DFT results

At the optB88-vdW level, Sn3Zn2SeSTe3 (Cm) shows an average electron effective mass of 0.36 m₀.
According to AM05, orthorhombic Ge5Si2C (Cmm2, orthorhombic) (at 12 GPa) has an average volume per atom of 17.1 Å3/atom.
According to r2SCAN+D4, ZnCd5S4Se2 (Cm) has a hole effective mass (harmonic mean over directions) of 0.386 m₀.
According to r2SCAN, triclinic SrCaCl2Br2 (P-1, triclinic) has a static dielectric constant of 6.4.
At the HISS level, MgCu2SiSeTe3 (Cm) (+2.25% biaxial strain in the (001) plane) shows an average volume per atom of 26.7 Å3/atom.
At the HSE06 level, rhombohedral Sc3In3YN7 (R3m, rhombohedral) shows a calculated band-gap energy of 2.44 eV.
According to HSE06, Zn4SSe3 (P3m1) (at 6 GPa) has an average volume per atom of 20.7 Å3/atom.
According to r2SCAN, trigonal HgZn3Se2Te2 (P3m1, trigonal) has a formation enthalpy of -0.52 eV/atom.